First-principles data

rev-vdW-DF2 gives C2H6 adsorbed on Mo(321) (remark: this method missed its lab check on binding energies) a ΔG of adsorption at 200 °C and a pressure of 10 Pa, harmonic adsorbate model of 0.64 eV, a ΔG of adsorption at 300 °C and a pressure of 10 Pa, harmonic adsorbate model of 0.85 eV and a ΔG of adsorption at 400 °C and a pressure of 10 Pa, harmonic adsorbate model of 1.05 eV.
optB88-vdW//rev-vdW-DF2 predicts that HI on Si-terminated Mo5Si3(110) (remark: the same calculation in rev-vdW-DF2 missed its lab check on binding energies; some starts fell apart, so it may be short-lived) has a ΔG of adsorption at 200 °C and a pressure of 10 Pa, harmonic adsorbate model of 0.63 eV, a ΔG of adsorption at 300 °C and a pressure of 10 Pa, harmonic adsorbate model of 0.86 eV and a ΔG of adsorption at 400 °C and a pressure of 10 Pa, harmonic adsorbate model of 1.09 eV.